Fe2O3 (iron(III) oxide) (space group #164) / r²SCAN+U / theoretical density 4.90 g/cm³ / energy relative to the most stable decomposition products 57 meV atom⁻¹ [experimental value: Fe2O3 (hematite, R-3c): density = 5.25 g/cm³]
TbAlS3 (space group #160) / r²SCAN+rVV10 / theoretical density 4.03 g/cm³ / energy relative to the most stable decomposition products 126 meV atom⁻¹
Cu9O2(PO4)4(OH)2 (space group #2) / r2SCAN / theoretical density 4.49 g/cm³ / energy relative to the most stable decomposition products -13 meV atom⁻¹ / cohesive energy E_c 4.62 eV per atom
InOF (indium oxyfluoride) (space group #70) / r2SCAN / theoretical density 6.57 g/cm³ / cohesive energy E_c 4.34 eV per atom [experimental value: density = 6.6 g/cm³]
K4(CO3)(O2) (space group #4) / PBEsol / theoretical density 2.23 g/cm³
RbLuF4 (space group P-6) / r2SCAN / theoretical density 6.53 g/cm³ / energy relative to the most stable decomposition products 104 meV atom⁻¹ / cohesive energy E_c 5.28 eV per atom
Ba6N3Br2Cl (space group #164) / r²SCAN+rVV10 / theoretical density 5.19 g/cm³ / energy relative to the most stable decomposition products 0 meV atom⁻¹ / cohesive energy E_c 4.22 eV per atom
Heusler Co2TiSn (space group #225) / PBE / theoretical density 8.36 g/cm³ / energy relative to the most stable decomposition products -22 meV atom⁻¹ / cohesive energy E_c 4.99 eV per atom / DOS at E_F 0.26 per eV per atom [experimental value: density = 8.49 g/cm³ (AlCu2Mn type, X-ray density)]
TlLuSe2 (space group #194) / r²SCAN+rVV10 / theoretical density 8.10 g/cm³ / energy relative to the most stable decomposition products -73 meV atom⁻¹ / cohesive energy E_c 4.61 eV per atom
Fe17Al12Si11 (space group #123) / r2SCAN / theoretical density 5.90 g/cm³ / energy relative to the most stable decomposition products 56 meV atom⁻¹ / cohesive energy E_c 4.57 eV per atom / DOS at E_F 0.12 per eV per atom
YMoBr6 (space group #150) / r²SCAN+D4 / theoretical density 4.58 g/cm³ / energy relative to the most stable decomposition products 43 meV atom⁻¹
Cu3TaSe4 (copper tantalum selenide) (space group #215) / vdW-DF-cx / theoretical density 6.48 g/cm³ / energy relative to the most stable decomposition products -50 meV atom⁻¹